formula, system, functional, remark, result
InGaZnO₄ in the amorphous state, "Zn atom (bonded to 3 O; to 4 O without the defect; 3.80 Å from the defect) at an O vacancy holding two H (charge 0; as two H on metals; the missing O was bonded to 1 In, 1 Ga and 1 Zn; nearest metals Ga at 1.9 Å, Zn at 2.3 Å, In at 2.5 Å, Ga at 2.8 Å and Ga at 3.1 Å)", r²SCAN, such values missed their lab check; a learned potential made the glass; includes a lasting rearrangement of the glass, ⁶⁷Zn quadrupolar coupling constant C_Q 55.6 MHz; η (EFG) 0.43
"amorphous mixed oxide of indium, gallium and zinc in the atomic proportions 2:1:1", "Zn atom (bonded to 3 O at 1.86 to 1.92 Å), no defects, quench #7", HSE06 on r2SCAN geometries, such values missed their lab check; a learned potential made the glass, ⁶⁷Zn quadrupolar coupling constant C_Q 52.3 MHz
"amorphous mixed oxide of indium, gallium and zinc in the atomic proportions 1:1:4", "Zn atom (bonded to 4 O at 1.92 to 1.99 Å), no defects, quench #4", r2SCAN with semicore states, such values missed their lab check; a learned potential made the glass, ⁶⁷Zn quadrupolar coupling constant C_Q -20.7 MHz
amorphous gallium-zinc oxide (1:5 Ga:Zn), "Zn atom (bonded to 4 O; 3.66 Å from the defect) at interstitial H (charge -1; as a hydroxyl; nearest metals Zn at 2.3 Å, Zn at 2.4 Å, Ga at 2.5 Å, Zn at 2.5 Å and Zn at 2.6 Å)", HSE06 on r2SCAN geometries, "such values missed their lab check; a learned potential made the glass; it may ionize in a larger cell; metals trap two of the electrons, and in HSE06 such forms are almost never as stable as charge +1; includes a lasting rearrangement of the glass", ⁶⁷Zn quadrupolar coupling constant C_Q 29.7 MHz
amorphous indium-zinc oxide (1:1 In:Zn), "Zn atom (bonded to 4 O; to 5 O without the defect; 2.38 Å from the defect) at interstitial H (charge +1; as a hydroxyl; nearest metals Zn at 2.4 Å, In at 2.5 Å, Zn at 2.6 Å, In at 2.7 Å and Zn at 2.7 Å)", LAK on r2SCAN geometries, such values missed their lab check; a learned potential made the glass; includes a lasting rearrangement of the glass, ⁶⁷Zn quadrupolar coupling constant C_Q 12.2 MHz
amorphous indium-zinc oxide (1:5 In:Zn), "Zn atom (with a share of the trapped electrons; neighbours O at 1.91, 1.97 and 2.32 Å; nearest metal Zn at 2.48 Å; 4.25 Å from the defect) at interstitial H (charge -1; as a hydroxyl; nearest metals Zn at 2.4 Å, Zn at 2.5 Å, In at 2.6 Å, Zn at 2.7 Å and In at 2.9 Å)", HSE06 on r2SCAN geometries, "such values missed their lab check; a learned potential made the glass; it may ionize in a larger cell; metals trap two of the electrons, and in HSE06 such forms are almost never as stable as charge +1", ⁶⁷Zn quadrupolar coupling constant C_Q 33.7 MHz; η (EFG) 0.43
amorphous indium-zinc oxide (1:3 In:Zn), "Zn atom (bonded to 4 O at 1.89 to 2.07 Å), no defects, quench #2", HSE06 on r2SCAN geometries, such values missed their lab check; a learned potential made the glass, ⁶⁷Zn quadrupolar coupling constant C_Q -19.1 MHz
amorphous indium-zinc oxide (1:2 In:Zn), "Zn atom (bonded to 4 O; 3.15 Å from the defect) at interstitial H (charge -1; as H on metal; nearest metals In at 1.9 Å, In at 1.9 Å, In at 3.1 Å, Zn at 3.1 Å and Zn at 3.2 Å)", r²SCAN, such values missed their lab check; a learned potential made the glass; usually not the lowest form at this charge, ⁶⁷Zn quadrupolar coupling constant C_Q 16.8 MHz; η (EFG) 0.74
"amorphous mixed oxide of indium, gallium and zinc in the atomic proportions 1:3:6", "Zn atom (bonded to 4 O; 3.88 Å from the defect) at interstitial H (charge -1; as H on metal; nearest metals Zn at 1.6 Å, Zn at 1.6 Å, In at 2.7 Å, Zn at 3.1 Å and Zn at 3.2 Å)", r²SCAN, such values missed their lab check; a learned potential made the glass; usually not the lowest form at this charge; includes a lasting rearrangement of the glass, ⁶⁷Zn quadrupolar coupling constant C_Q -22.6 MHz; η (EFG) 0.88
"amorphous mixed oxide of indium, gallium and zinc in the atomic proportions 2:1:2", "Zn atom (bonded to 5 O; 2.37 Å from the defect) at interstitial H (charge +1; as a hydroxyl; nearest metals Ga at 2.3 Å, Zn at 2.4 Å, Ga at 2.5 Å, Ga at 2.9 Å and In at 3.3 Å)", LAK on r2SCAN geometries, such values missed their lab check; a learned potential made the glass; includes a lasting rearrangement of the glass, ⁶⁷Zn quadrupolar coupling constant C_Q -11.1 MHz
amorphous gallium-zinc oxide (1:1 Ga:Zn), "Zn atom (bonded to 4 O at 1.93 to 2.02 Å), no defects, quench #1", r²SCAN, such values missed their lab check; a learned potential made the glass, ⁶⁷Zn quadrupolar coupling constant C_Q 15.5 MHz; η (EFG) 0.40
"amorphous mixed oxide of indium, gallium and zinc in the atomic proportions 3:1:2", "Zn atom (bonded to 4 O at 1.87 to 2.08 Å), no defects, quench #4", HSE06 on r2SCAN geometries, such values missed their lab check; a learned potential made the glass, ⁶⁷Zn quadrupolar coupling constant C_Q 22.2 MHz